Simulation summary

When InAl2As3 (010) [Pmn2_1] (12.4 Å film) is calculated with r2SCAN+rVV10, the specific surface energy is 0.74 J m-2.

We ran r²SCAN on AgCu4 (110) [I4/mmm] (5.6 Å film) and found that its specific surface energy is 1.45 J m-2.

When CoCu2 (110) [P2/m] (8.5 Å film) is calculated with PET-OMat-S (machine-learned potential), the specific surface energy is 1.94 J m-2.

When Sc2C (11-20) [P-3m1] (6.6 Å film) is calculated with HSE (remark: doubtful: it includes the strain energy of another functional's geometry), the specific surface energy is 1.62 J m-2.

We ran PET-OMat-S (machine-learned potential) on La5NiTe2 (010) [Pbam] (6.3 Å film) and found that its specific surface energy is 0.62 J m-2.

When the (100) surface of Ir3Cu4Al3 [P2/m] (22.5 Å film) is calculated with PET-OMat-S (machine-learned potential), the specific surface energy is 1.74 J m-2.

When RbKPt2O4 (010) [Amm2] (11.8 Å film) is calculated with GGA-PBEsol, the specific surface energy is 0.17 J m-2.

We ran GGA-PBEsol on Au5Sn4 (001) [I4/m] (4.1 Å film) and found that its specific surface energy is 0.71 J m-2.

We ran PET-OMAD-S (machine-learned potential) on RhPdGa (110) [I4mm] (12.3 Å film) and found that its specific surface energy is 1.56 J m-2.

We ran vdW-DF3-opt2 on the (001) surface of Sc3Se [Cmcm] (12.7 Å film) (remark: doubtful: it includes the strain energy of another functional's geometry) and found that its specific surface energy is 1.57 J m-2.

We ran GGA-PBEsol on the (11-20) surface of LaLuO3 [P63/mmc] (5.7 Å film) and found that its specific surface energy is 1.16 J m-2.

When Mn3Pt (111) [Pm-3m] (4.1 Å film) is calculated with GGA-PBEsol, the specific surface energy is 2.43 J m-2.

We ran r2SCAN+D3(BJ)-ATM+SOC on the (11-20) surface of CaLa2ZrO6 [R-3] (11.9 Å film) (remark: doubtful: it includes the strain energy of another functional's geometry) and found that its specific surface energy is 1.16 J m-2.

When NbRh2Al3 (110) [P4/mmm] (8.3 Å film) is calculated with rev-vdW-DF2 (remark: doubtful: it includes the strain energy of another functional's geometry), the specific surface energy is 2.11 J m-2.

We ran r²SCAN on the (010) surface of Ti4MoBi [C2/m] (6.8 Å film) and found that its specific surface energy is 1.91 J m-2.

We ran vdW-DF3-opt2 on MgYScAl (110) [F-43m] (5.0 Å film) (remark: doubtful: it includes the strain energy of another functional's geometry) and found that its specific surface energy is 1.27 J m-2.